compound, symmetry, case, method, remark, isotropic ²⁹Si hyperfine coupling a [MHz], axial ²⁹Si hyperfine coupling b (A∥ = a + 2b) [MHz]
c-silicon, -, "Bi_Si–Se_Si pair, charge 0, spin 1/2, about C3v symmetry, nucleus: Si with 4 Si at 2.35 to 2.36 Å, 3.85 Å from the atom with the most spin, mean of 3 alike", DD-PBE0 on HSE06 geometries, probably depends on the cell's size; the isotropic part lacks core polarization, -11.7, -0.73
4H-SiC, P63mc, "S on C's site next to interstitial C, 4H polytype, charge +1, spin 1/2, on the hexagonal site of C, about C1 symmetry, nucleus: Si with 4 C at 1.86 to 1.89 Å, 2.25 Å from the atom with the most spin", HSE, the isotropic part lacks core polarization, -26.4, -2.11